According to GGA-PBEsol, a (110)-oriented surface of francium rubidium manganese fluoride FrRbMnF6 in #216 (9.4 Å thick film) has an E_surf of 0.1 J/m².
According to HSE06, a (100)-oriented surface of intermetallic CoNi3Cu2 in #31 (6.2 Å thick film) (remark: doubtful: it includes the strain energy of another functional's geometry) has an E_surf of 1.7 J/m².
At the EAM (force field) level, a (11-20)-oriented surface of intermetallic Co4NiAl3 in #160 (6.5 Å thick film) shows an E_surf of 2.5 J/m².
At the HSE06 level, a (100)-oriented surface of intermetallic NbRuAu in #63 (9.2 Å thick film) (remark: doubtful: it includes the strain energy of another functional's geometry) shows an E_surf of 2.3 J/m².
According to r2SCAN+rVV10, a (110)-oriented surface of manganese pyroarsenate in #12 (5.2 Å thick film) (remark: not the ground state) has an E_surf of 0.8 J/m².
At the optB88-vdW level, a (110)-oriented surface of intermetallic NbV2Mo in #123 (8.7 Å thick film) (remark: doubtful: it includes the strain energy of another functional's geometry) shows an E_surf of 2.5 J/m².
According to HSEsol, a (100)-oriented surface of calcium copper oxychloride in #139 (7.6 Å thick film) (remark: doubtful: it includes the strain energy of another functional's geometry) has an E_surf of 0.8 J/m².
According to r²SCAN, the (110) surface of ZnGa4Al5 in P2/m (6.1 Å film) has an E_surf of 0.7 J/m².
At the HSEsol level, a (010)-oriented surface of potassium gold silver oxide K2AuAgO4 in #38 (10.7 Å thick film) (remark: doubtful: it includes the strain energy of another functional's geometry) shows an E_surf of 0.2 J/m².
At the mBEEF level, the (10-10) surface of TiNbSi in P-62m (17.6 Å film) (remark: doubtful: it includes the strain energy of another functional's geometry) shows an E_surf of 2.5 J/m².
At the GGA-PBEsol level, the (100) surface of Y2Sc2AlN5 in C2/m (4.7 Å film) shows an E_surf of 3.0 J/m².
At the SevenNet-0 (machine-learned potential) level, the (10-10) surface of HfN in P63/mmc (10.8 Å film) shows an E_surf of 1.9 J/m².
According to r²SCAN, a (100)-oriented surface of EuFCl in #129 (4.0 Å thick film) has an E_surf of 0.4 J/m².
According to PET-OMAD-S (machine-learned potential), the (11-20) surface of Ag2AuIn in P3m1 (7.5 Å film) has an E_surf of 0.8 J/m².
According to GGA-PBEsol, a (010)-oriented surface of ordered In0.5Al0.5Sb in #8 (8.4 Å thick film) has an E_surf of 0.5 J/m².
According to GGA-PBEsol, a (11-20)-oriented surface of intermetallic CrIr2Pd in #166 (13.4 Å thick film) has an E_surf of 2.9 J/m².
At the r²SCAN level, the (001) surface of WGe2 in Pnma (4.3 Å film) shows an E_surf of 1.8 J/m².
At the PET-MAD-S 1.6 (machine-learned potential) level, a (010)-oriented surface of intermetallic Y2RhSn in #11 (5.8 Å thick film) shows an E_surf of 1.3 J/m².
According to r²SCAN, a (100)-oriented surface of Cs2TiClBr5 in #107 (11.2 Å thick film) has an E_surf of 0.1 J/m².
At the revTPSS level, a (110)-oriented surface of intermetallic ZrRuIrAl in #216 (8.8 Å thick film) (remark: doubtful: it includes the strain energy of another functional's geometry) shows an E_surf of 2.5 J/m².
According to PET-OMAD-S (machine-learned potential), a (010)-oriented surface of strontium lead selenide SrPb4Se5 in #71 (9.2 Å thick film) has an E_surf of 0.3 J/m².
At the r²SCAN level, a (110)-oriented surface of intermetallic Ti2NbRh3 in #123 (8.2 Å thick film) shows an E_surf of 2.1 J/m².
At the GGA-PBEsol level, a (100)-oriented surface of ordered BaSe0.8Te0.2 in #71 (4.7 Å thick film) shows an E_surf of 0.5 J/m².
According to HSE06, a (100)-oriented surface of silver copper indium sulfide Ag2CuInS4 in #82 (5.6 Å thick film) (remark: doubtful: it includes the strain energy of another functional's geometry) has an E_surf of 0.1 J/m².
At the PET-OMat-S (machine-learned potential) level, the (110) surface of ZrTiNbN3 in I4mm (8.8 Å film) shows an E_surf of 1.0 J/m².
According to GGA-PBEsol, a (10-10)-oriented surface of intermetallic Hf3Pd2In3 in #189 (19.3 Å thick film) has an E_surf of 1.8 J/m².
At the GGA-PBEsol level, a (010)-oriented surface of vanadium boride V3B4 in #71 (4.5 Å thick film) shows an E_surf of 4.5 J/m².
At the r²SCAN level, a (10-10)-oriented surface of iron diboride in #194 (7.2 Å thick film) (remark: doubtful) shows an E_surf of 2.2 J/m².
According to rigid-ion Morse (force field), a (010)-oriented surface of monocalcium aluminate in #11 (7.5 Å thick film) has an E_surf of 1.6 J/m².
At the HISS+SOC level, the (010) surface of Hg3ZnS4 in Cm (10.1 Å film) (remark: doubtful: it includes the strain energy of another functional's geometry) shows an E_surf of 0.3 J/m².
At the GGA-PBEsol level, a (010)-oriented surface of Ag2InSe2S in #9 (6.2 Å thick film) shows an E_surf of 0.4 J/m².
According to GGA-PBEsol, a (10-10)-oriented surface of calcium palladium antimonide Ca2Pd6Sb3 in #189 (19.7 Å thick film) has an E_surf of 0.8 J/m².